Relaxed structures from a DFT study of cleavage through a sheet of Ti on Mo sites in the (001) plane of MoSi2 (I4/mmm); C11b structure, 2.44 Ti per nm² or 1 per 4 primitive cells of the plane, neutral cell, cut between atomic planes 1.33 Å apart, with Si outermost on both sides

They can include metastable forms, forms that only their symmetry keeps from distorting, and reference structures, such as a clean host or a free molecule. Many lattices were held, and may come from another functional. Learned potentials proposed many of the starting structures, and made any amorphous part.

A slab (11 Mo, 24 Si and 1 Ti atoms), relaxed in r2SCAN with the first 12 atoms held:
36
Lattice="6.4041 0 0 0 6.4041 0 0 0 22.9" pbc="T T F"
Si 1.602 1.6 10.159
Si 4.804 1.6 10.159
Si 1.602 4.803 10.159
Si 4.804 4.803 10.159
Mo 0.001 -0.001 11.446
Mo 3.203 -0.001 11.446
Mo 0.001 3.202 11.446
Mo 3.203 3.202 11.446
Si 1.602 1.6 12.734
Si 4.804 1.6 12.734
Si 1.602 4.803 12.734
Si 4.804 4.803 12.734
Si 0 0.001 6.352
Si 3.205 0.001 6.352
Si 0 3.2 6.352
Si 3.205 3.2 6.352
Mo 1.602 1.6 7.577
Mo 4.804 1.6 7.582
Mo 1.602 4.803 7.571
Mo 4.804 4.803 7.577
Si 0.003 3.204 8.842
Si 3.201 3.204 8.842
Si 0.003 6.401 8.842
Si 3.201 6.401 8.842
Si 3.216 0.012 14.055
Si 6.393 0.012 14.055
Si 3.216 3.189 14.055
Si 6.393 3.189 14.055
Mo 1.602 1.6 15.287
Mo 1.602 4.803 15.313
Mo 4.804 4.803 15.287
Ti 4.804 1.6 15.616
Si 0.076 3.276 16.551
Si 3.129 3.276 16.551
Si 0.076 6.329 16.551
Si 3.129 6.329 16.551

A periodic cell of the crystal with a sheet of the guest (Mo11TiSi24), relaxed in r2SCAN with its height free:
{"group": "C2/m", "cell": {"a": 9.057, "b": 9.057, "c": 11.982, "beta": 100.89}, "sites": [["Mo", "2c", 0, 0, 0.5], ["Mo", "4f", 0.25, 0.25, 0.5], ["Mo", "4i", 0.166, 0, 0.166], ["Mo", "4i", 0.1669, 0.5, 0.1659], ["Mo", "8j", 0.0835, 0.2495, 0.8339], ["Si", "4i", 0.0556, 0.5, 0.7224], ["Si", "4i", 0.0557, 0, 0.7233], ["Si", "4i", 0.1107, 0.5, 0.9425], ["Si", "4i", 0.1109, 0, 0.9435], ["Si", "4i", 0.2219, 0, 0.3897], ["Si", "4i", 0.2229, 0.5, 0.3896], ["Si", "8j", 0.0276, 0.2494, 0.6103], ["Si", "8j", 0.1391, 0.2499, 0.0567], ["Si", "8j", 0.194, 0.25, 0.2758], ["Ti", "2d", 0, 0.5, 0.5]]}
